With r2SCAN, we obtain for β-trilithium phosphate a largest coupling of a longitudinal thickness vibration of 5.3 %, a largest longitudinal piezoelectric strain coefficient of 6.1 pC/N, a largest longitudinal piezoelectric stress coefficient of 0.64 C/m², a largest transverse coefficient e31,f of a clamped film of 0.52 C/m², a largest longitudinal piezoelectric voltage coefficient of 108.0 mV m/N and a largest harvesting figure e31,f²/ε of 5.1 GPa.
Calculations on K5NaO2Cl2 (space group Amm2) with r²SCAN+rVV10 yield a largest coupling of a longitudinal thickness vibration of 2.0 %, a largest longitudinal piezoelectric strain coefficient of 13.6 pC/N, a largest longitudinal piezoelectric stress coefficient of 0.31 C/m², a largest transverse coefficient e31,f of a clamped film of 0.40 C/m², a largest longitudinal piezoelectric voltage coefficient of 128.4 mV m/N and a largest harvesting figure e31,f²/ε of 1.6 GPa.
With r2SCAN, we obtain for RbNa$_{2}$O(OH) (space group I4mm) a largest coupling of a longitudinal thickness vibration of 6.7 %, a largest longitudinal piezoelectric strain coefficient of 15.6 pC/N, a largest longitudinal piezoelectric stress coefficient of 0.55 C/m², a largest longitudinal piezoelectric voltage coefficient of 169.0 mV m/N, a hydrostatic piezoelectric coefficient of 10.6 pC/N and a largest piezoelectric shear coefficient of 34.8 pC/N.
With r²SCAN+rVV10, we obtain for α-zinc dichloride a largest coupling of a longitudinal thickness vibration of 1.9 %, a largest longitudinal piezoelectric strain coefficient of 7.2 pC/N, a largest longitudinal piezoelectric stress coefficient of 0.18 C/m², a largest longitudinal piezoelectric voltage coefficient of 149.2 mV m/N, a hydrostatic piezoelectric coefficient of 0.0 pC/N and a largest piezoelectric shear coefficient of 21.3 pC/N.
With r2SCAN, we obtain for CaLaNSe (space group R3m) a largest coupling of a longitudinal thickness vibration of 7.9 %, a largest longitudinal piezoelectric strain coefficient of 27.8 pC/N, a largest longitudinal piezoelectric stress coefficient of 1.44 C/m², a largest transverse coefficient e31,f of a clamped film of 1.51 C/m², a largest longitudinal piezoelectric voltage coefficient of 102.4 mV m/N and a largest harvesting figure e31,f²/ε of 9.6 GPa.
With r2SCAN, we obtain for LiBaRhF$_{6}$ (space group P312) a largest coupling of a longitudinal thickness vibration of 0.0 %, a largest longitudinal piezoelectric strain coefficient of 2.7 pC/N, a largest longitudinal piezoelectric stress coefficient of 0.01 C/m², a largest transverse coefficient e31,f of a clamped film of 0.14 C/m², a largest longitudinal piezoelectric voltage coefficient of 39.4 mV m/N and a largest harvesting figure e31,f²/ε of 0.3 GPa.
Calculations on La$_{2}$BiO$_{4}$Br (space group P4mm) with r2SCAN yield a largest coupling of a longitudinal thickness vibration of 3.1 %, a largest longitudinal piezoelectric strain coefficient of 12.1 pC/N, a largest longitudinal piezoelectric stress coefficient of 0.44 C/m², a largest longitudinal piezoelectric voltage coefficient of 86.0 mV m/N, a hydrostatic piezoelectric coefficient of 6.4 pC/N and a largest piezoelectric shear coefficient of 27.2 pC/N.
Calculations on Li$_{5}$H$_{4}$F (space group R3m) with r2SCAN yield a largest coupling of a longitudinal thickness vibration of 22.3 %, a largest longitudinal piezoelectric strain coefficient of 28.4 pC/N, a largest longitudinal piezoelectric stress coefficient of 0.85 C/m², a largest transverse coefficient e31,f of a clamped film of 0.75 C/m², a largest longitudinal piezoelectric voltage coefficient of 323.7 mV m/N and a largest harvesting figure e31,f²/ε of 8.0 GPa.
Calculations on Na$_{6}$CdTe$_{4}$ (space group P$\bar{4}$2m) with r²SCAN+rVV10 yield a largest coupling of a longitudinal thickness vibration of 0.1 %, a largest longitudinal piezoelectric strain coefficient of 2.6 pC/N, a largest longitudinal piezoelectric stress coefficient of 0.05 C/m², a largest transverse coefficient e31,f of a clamped film of 0.07 C/m², a largest longitudinal piezoelectric voltage coefficient of 34.7 mV m/N and a largest harvesting figure e31,f²/ε of 0.1 GPa.
With r2SCAN, we obtain for NaNbWO$_{6}$ (space group R3) a largest coupling of a longitudinal thickness vibration of 54.4 %, a largest longitudinal piezoelectric stress coefficient of 6.88 C/m², a hydrostatic piezoelectric coefficient of 13.1 pC/N, a least principal strain coefficient in a field along the polar axis of 0.5 pC/N and a largest coupling of a shear thickness vibration of 90.9 %.
With r2SCAN, we obtain for LiBaVO4 (space group I-4) a largest coupling of a longitudinal thickness vibration of 1.9 %, a largest longitudinal piezoelectric strain coefficient of 9.1 pC/N, a largest longitudinal piezoelectric stress coefficient of 0.36 C/m², a largest transverse coefficient e31,f of a clamped film of 0.50 C/m², a largest longitudinal piezoelectric voltage coefficient of 112.1 mV m/N and a largest harvesting figure e31,f²/ε of 3.2 GPa.
Calculations on LiAl2Se3I (space group Cm) with r²SCAN+rVV10 yield a largest coupling of a longitudinal thickness vibration of 0.6 %, a largest longitudinal piezoelectric strain coefficient of 5.4 pC/N, a largest longitudinal piezoelectric stress coefficient of 0.14 C/m², a largest longitudinal piezoelectric voltage coefficient of 89.8 mV m/N, a hydrostatic piezoelectric coefficient of 1.9 pC/N and a largest piezoelectric shear coefficient of 13.1 pC/N.
Calculations on Dy3AgGeS7 (space group P63) with r2SCAN yield a largest coupling of a longitudinal thickness vibration of 19.4 %, a largest longitudinal piezoelectric strain coefficient of 48.6 pC/N, a largest longitudinal piezoelectric stress coefficient of 1.67 C/m², a largest transverse coefficient e31,f of a clamped film of 1.48 C/m², a largest longitudinal piezoelectric voltage coefficient of 206.7 mV m/N and a largest harvesting figure e31,f²/ε of 12.0 GPa.
With r2SCAN, we obtain for ZnK2GeS4 (space group I-4) a largest coupling of a longitudinal thickness vibration of 6.1 %, a largest longitudinal piezoelectric stress coefficient of 0.52 C/m², a largest transverse coefficient e31,f of a clamped film of 1.39 C/m², a largest harvesting figure e31,f²/ε of 17.5 GPa and a hydrostatic piezoelectric coefficient of 0.0 pC/N.
Calculations on Na$_{5}$H(OH)$_{4}$ (space group C2) with r2SCAN yield a largest coupling of a longitudinal thickness vibration of 4.7 %, a largest longitudinal piezoelectric strain coefficient of 11.9 pC/N, a largest longitudinal piezoelectric stress coefficient of 0.46 C/m², a largest transverse coefficient e31,f of a clamped film of 0.45 C/m², a largest longitudinal piezoelectric voltage coefficient of 159.9 mV m/N and a largest harvesting figure e31,f²/ε of 2.8 GPa.
With r2SCAN, we obtain for Ca$_{2}$ScSbO$_{6}$ (space group R3) a largest coupling of a longitudinal thickness vibration of 23.2 %, a largest longitudinal piezoelectric strain coefficient of 30.0 pC/N, a largest longitudinal piezoelectric stress coefficient of 3.87 C/m², a largest transverse coefficient e31,f of a clamped film of 2.37 C/m², a largest longitudinal piezoelectric voltage coefficient of 75.3 mV m/N and a largest harvesting figure e31,f²/ε of 15.4 GPa.